r²SCAN run on orthorhombic ScPt₂ [Pnma, #62] finished: resistivity times mean free path along worst axis = 21.9 ×10⁻¹⁶ Ω m²